At the r2SCAN meta-GGA level, AgNaS3Zr [P21/m] shows a distance to the convex hull of 21 meV per atom, a cohesive energy of the solid of 4.40 eV/atom and a mass density of 4.01 g cm⁻³.
According to r²SCAN+rVV10, Ba3S2 [R-3m] has a V_zz(S) of 0.26 ×10²¹ V/m², an asymmetry parameter η of the S EFG tensor of 0.00, a magnitude of e²qQ/h at the S site of 0.435 MHz and a highest S NQR frequency of 0.218 MHz.
According to r²SCAN+U+rVV10, RbKMnCl6 [P312] has a V/N of 31.5 Å3/atom.
At the r²SCAN+rVV10 level, Cl12CuMg5 [C2/m] shows an effective mass of electrons along the crystallographic b axis of 7.7 m_e.
At the r2SCAN meta-GGA level, Ag6LaZn6 [Immm] shows a D(E_F) of 0.36 per eV per atom.
At the r2SCAN meta-GGA level, La2Rh [Pnma] shows a V_zz(Rh) of 20.5 ×10²¹ V/m² and an asymmetry parameter η of the Rh EFG tensor of 0.53.
According to r2SCAN meta-GGA, GeMnTa [P-62m] has a DOS at E_F with SOC of 0.42 per eV per atom.
At the r2SCAN meta-GGA level, AgTiZn4 [P6/mmm] shows a total magnetic moment per atom of 0.07 μB/atom.